First-principles data

m-hafnium oxide, N atom occupying an O lattice site complexed with a Sc atom occupying a Hf lattice site (NO–ScHf), most favourable atomic arrangement for each defect charge
functional: r²SCAN
remark: the supercell may bias an open shell's anisotropy; not checked against measurements
lowest principal value of the elastic dipole (positive if it expands the crystal) (charge +1, Fermi level at the valence band top): -0.4 eV
middle principal value of the elastic dipole (positive if it expands the crystal) (charge +1, Fermi level at the valence band top): 1.4 eV
highest principal value of the elastic dipole (positive if it expands the crystal) (charge +1, Fermi level at the valence band top): 7.5 eV

4H-silicon carbide (P6_3mc), B atom occupying a Si lattice site complexed with a Si-site vacancy (BSi–VSi), most favourable atomic arrangement for each defect charge
functional: HSE06
remark: the spin is unsure; the pair may not be bound; not checked against measurements
lowest principal value of the elastic dipole (positive if it expands the crystal) (charge -2, Fermi level at the valence band top): -9.8 eV
middle principal value of the elastic dipole (positive if it expands the crystal) (charge -2, Fermi level at the valence band top): -4.7 eV
highest principal value of the elastic dipole (positive if it expands the crystal) (charge -2, Fermi level at the valence band top): -0.7 eV

baddeleyite (zirconia), Cl atom occupying an O lattice site complexed with a Ga atom occupying a Zr lattice site (ClO–GaZr), most favourable atomic arrangement for each defect charge
functional: r²SCAN
remark: not checked against measurements
lowest principal value of the elastic dipole (positive if it expands the crystal) (charge -2, Fermi level at the valence band top): 7.2 eV
middle principal value of the elastic dipole (positive if it expands the crystal) (charge -2, Fermi level at the valence band top): 12.8 eV
highest principal value of the elastic dipole (positive if it expands the crystal) (charge -2, Fermi level at the valence band top): 13.9 eV